Computed values

With DFT-r2SCAN, we obtain for BaCuZnGa$_{2}$ [No. 119] a colour CIELAB (L*) of 77, a colour CIELAB (a*) of 5, a colour CIELAB (b*) of 0.00 and a colour CIELAB (C*) of 5.
Calculations on Sr$_{3}$Zn$_{8}$Al$_{3}$ [No. 71] with DFT-r2SCAN yield a plasma frequency of 3.87 eV, a rms Fermi velocity of 5.25 ×10⁵ m/s, a resistivity times mean free path of 18.9 ×10⁻¹⁶ Ω m², a lowest plasma frequency of 2.83 eV, a highest plasma frequency of 4.91 eV and a resistivity times mean free path along best axis of 12.4 ×10⁻¹⁶ Ω m².
Calculations on V$_{2}$Ru$_{3}$Pt [No. 141] with DFT-r2SCAN yield a states at the Fermi level of 1.16 per eV per atom.
Calculations on LiCuSnO$_{4}$ [No. 12] with DFT-r2SCAN yield a mean electron mass of 9.10 electron masses.